cubic SrTiO3 (Pm-3m) with Y on 6.25% of the Sr sites (1.0×10²¹ cm⁻³), periodic array of neutral dopants, at the undoped r2SCAN lattice, no spin-orbit coupling by HSE06 on r2SCAN geometries (remark: not checked against measurements; forms that distort the whole host were lower) → folding-corrected band slope dE/dk at the Fermi surface relative to the undoped band's 1, spectral weight of the unfolded band at the Fermi surface 99 %, Y character of the band at the Fermi surface 0.3 %, projected weight of the undoped band on the atom to be replaced, at the Fermi surface 0.1 %
Al2SbAs (P-4m2), Br on Sb's site, an ordered alloy by r2SCAN+rVV10 → d_min(Br–Al), q = 0 2.46 Å, bromine displacement from the lattice site in the 0 charge state 0.96 Å
In-Ga-O in the amorphous phase (In:Ga at. ratio 3:1), In atom (bonded to 6 O; 3.06 Å from the defect) at interstitial H (charge -1; as H on metal; nearest metals In at 1.9 Å, In at 1.9 Å, In at 2.4 Å, In at 3.1 Å and In at 3.2 Å) by r²SCAN (remark: not checked against measurements; a learned potential made the glass; usually not the lowest form at this charge; without the cell's charged background, about 0.2 eV higher per unit of positive charge; with the core hole its sign may differ) → initial-state In 1s core-level binding energy shift relative to the In average in the defect-free film -0.23 eV, initial-state chemical shift of the In 1s XPS binding energy from the same atom's defect-free value -0.07 eV
Ti2CN (I41/amd, tetragonal), vacancy-assisted Mg migration, ordered compound, not a random alloy, X_Ti–V_Ti pair (X = migrating atom) by RPBE on r2SCAN geometries (remark: not checked against measurements) → solute–vacancy binding enthalpy at 0 K (positive when the pair is bound) -0.06 eV
Ge dangling bond bonded to two Si atoms and one Ge atom near the interface between SiO2 and fully relaxed Si0.5Ge0.5(001), 0.9 Å into the Si0.5Ge0.5 from interface 1, total charge 0, reaction: Ge-H + H′2 → Ge-H′ + HH′ by r2SCAN+rVV10 (remark: one path at one site in one model; the same calculation in HSE06 missed its lab check) → initial-state energy relative to the isolated neutral passivated site and gas-phase H2 -0.10 eV, energy of the final configuration relative to an isolated uncharged passivated centre and one H2 molecule in vacuum -0.10 eV
α-quartz GeO2 (P3121), S on O's site, net spin 1 μB at charge +1 and 0 μB at charge 0 by r²SCAN (remark: the same atoms are lower as another defect; such energies were too low in their lab check) → vertical luminescence energy for conduction-band electron capture, initial defect charge +1 2.50 eV, E_abs for electron photoemission to the conduction band from q = 0 (vertical) 4.19 eV, vertical absorption energy for exciting a valence band electron to the defect at charge +1 1.71 eV
amorphous multicomponent oxide with In, Ga and Zn cations in a mole ratio of 4:1:1, O atom (bonded to 2 In, 1 Ga and 1 Zn; 3.52 Å from the defect) at an O vacancy (charge 0; the missing O was bonded to 2 In, 1 Ga and 1 Zn; nearest metals Zn at 1.7 Å, Ga at 2.0 Å, In at 2.4 Å, In at 2.6 Å and Ga at 3.2 Å) by r²SCAN (remark: not checked against measurements; a learned potential made the glass; with the core hole its sign may differ) → initial-state O 1s core-level binding energy shift relative to the O average in the defect-free film 0.71 eV, initial-state chemical shift of the O 1s XPS binding energy from the same atom's defect-free value 0.07 eV
clean GaN(10-10), ordered monolayer of the carboxylic acid C13H23F3O2 (R-COOH → RCOO* + H*, R = 12,12,12-trifluorododecyl, H* on a surface anion), 4.06 molecules/nm², 2 per cell by rev-vdW-DF2 (remark: this kind of calculation missed its lab check) → ML thickness (top atom of uncoated substrate to top atom of film, leaving out H) 15.1 Å
one F atom on free-standing monolayer 1H-WS2 lacking two S atoms, one from each face and as near each other as possible by HSE06-D3(BJ) on r2SCAN+rVV10 geometries (remark: r2SCAN+rVV10 missed the one such barrier measured; bonds of the sheet break open; partly strain, at r2SCAN+rVV10's lattice constant) → energy of the penetration transition state with respect to the isolated atom -1.22 eV, through-sheet TS energy relative to ½ F2 -0.47 eV, ETS for crossing the sheet vs an adatom on the pristine sheet -0.18 eV
In-Ga-O in the amorphous phase (In:Ga at. ratio 1:5), O atom (bonded to 3 Ga; 3.89 Å from the defect) at an O vacancy (charge +2; the missing O was bonded to 3 Ga; nearest metals Ga at 1.9 Å, Ga at 2.2 Å, Ga at 2.8 Å, Ga at 3.0 Å and Ga at 3.3 Å) by r²SCAN (remark: not checked against measurements; a learned potential made the glass; includes a lasting rearrangement of the glass; without the cell's charged background, about 0.2 eV higher per unit of positive charge; with the core hole its sign may differ) → initial-state O 1s core-level binding energy shift relative to the O average in the defect-free film -0.31 eV, initial-state chemical shift of the O 1s XPS binding energy from the same atom's defect-free value -0.72 eV
dissociation of adsorbed HfNI2 into adsorbed HfNI and I on the Hf/N-terminated HfN(100) surface by r2SCAN+rVV10//rev-vdW-DF2 (remark: the same calculation in rev-vdW-DF2 missed its lab check) → Ea from the adsorbed reactant 0.61 eV
first activated complex formed as HCl splits the yttrium–oxygen bond of Y(OH)F(H2O)-OY(OH)2(H2O) (a cluster mimicking Y2O3) in aqueous solution, 3 further explicit waters, etchant at 1 mol/L, its parts already together, a path on which the metal first binds the new group; at this point: Y-Cl forms by ωB97M-V/SMD//B3LYP-D4 → Wiberg index for the partially formed Y-Cl bond 0.15
uncovered (110) face of tantalum, Cl atom (bonded to 3 Ta of the surface; one of 4 alike) of reacted MoCl5 (split into Mo (on Ta) and 5 × Cl (on Ta)), surface coverage 0.81 nm⁻² by r2SCAN on r2SCAN+rVV10 geometries (remark: other products may be lower) → ground-state QTAIM charge of Cl -0.72 e, atoms-in-molecules (AIM) charge on Cl with the core vacancy present and its charge counted -0.16 e, adsorbate's uptake of Bader electrons in response to core ionisation (overstates the charge transfer) 0.55
I-adsorbed Ru(10-10) (θ = 8.7 I/nm², initially adsorbate-free surface), reaction I(g) → I(surface), cell area 0.92 nm² by r2SCAN+rVV10 (remark: this method missed its lab check; its electronic state is in doubt; r2SCAN+rVV10's magnetism here may be an artefact) → coverage-averaged reaction energy, 0 → this coverage -3.15 eV
O₂Si≡Si• centre near the SiO2/Si(001) interface, model 2, 0.9 Å into the amorphous SiO2 from interface 1, total charge 0, reaction: Si-H → bare Si + H in a nearby bond by RPBE (remark: one path at one site in one model; the climb out of an intermediate well exceeds this barrier; more than one step, with one saddle converged; the same calculation in HSE06 missed its lab check) → ETS − EFS 0.37 eV
O-site-doped InGaZnO4 (R3m, H/(H + O) = 1 at.%, N_H = 4.9×10²⁰ cm⁻³), Ga and Zn in separate layers, periodic neutral dopants, site beside 1 Ga and 3 Zn, undoped r2SCAN lattice, no SOC by TASK on r2SCAN geometries (remark: the same calculation in HSE06 missed its lab check) → EF − EV 3.384 eV, increase in the optical absorption threshold energy 0.721 eV, m*_opt (electrons) 0.395 m_0, unscreened plasma frequency 1.31 eV